According to CCSD(T) at the basis limit, the oxidative addition of the H3Si–SiH3 bond to CH(SH) has an insertion barrier relative to separated reactants of 13.34 kJ/mol, an E(products) − E(reactants) of -318.98 kJ/mol and a singlet–triplet splitting of the attacking species of 84.16 kJ/mol. According to CCSD(T) (Psi4, jul-cc-pV(D+d)Z), the oxidative addition of the H3Si–SiH3 bond to P(NH2) has an insertion barrier relative to separated reactants of 26.09 kJ/mol, an E(products) − E(reactants) of -198.15 kJ/mol and a singlet–triplet splitting of the attacking species of -14.22 kJ/mol. According to CCSD(T) (Psi4, jul-cc-pV(D+d)Z), the oxidative addition of the H3C–GeH3 bond to CFI has an insertion barrier relative to separated reactants of 90.01 kJ/mol, an E(products) − E(reactants) of -274.94 kJ/mol and a singlet–triplet splitting of the attacking species of 111.63 kJ/mol. At the OrbMol (a learned potential, on PBE0 structures) level, the oxidative addition of the H3Si–GeH3 bond to CF(OH) shows an insertion barrier relative to separated reactants of 62.67 kJ/mol, an E(products) − E(reactants) of -140.97 kJ/mol and a singlet–triplet splitting of the attacking species of 247.77 kJ/mol. According to ωB97M-V (Psi4), the oxidative addition of the H3Si–SiH3 bond to N(NH2) has an insertion barrier relative to separated reactants of 10.63 kJ/mol, an E(products) − E(reactants) of -289.75 kJ/mol and a singlet–triplet splitting of the attacking species of 63.27 kJ/mol. At the OrbMol (a learned potential, on PBE0 structures) level, the insertion of SiCl(OH) into H3Si-SiH3 shows an insertion barrier relative to separated reactants of 102.31 kJ/mol, an E(products) − E(reactants) of -102.34 kJ/mol and a singlet–triplet splitting of the attacking species of 275.18 kJ/mol. At the OrbMol (a learned potential, on PBE0 structures) level, the insertion of Ga(NH2) into H3Si-SnH3 shows an insertion barrier relative to separated reactants of 116.88 kJ/mol and an E(products) − E(reactants) of -6.20 kJ/mol. At the ωB97M-V (PySCF, basis: jun-cc-pV(Q+d)Z) level, the oxidative addition of the H3Si–SiH3 bond to CF(OH) shows an insertion barrier relative to separated reactants of 66.54 kJ/mol, an E(products) − E(reactants) of -161.23 kJ/mol and a singlet–triplet splitting of the attacking species of 250.52 kJ/mol.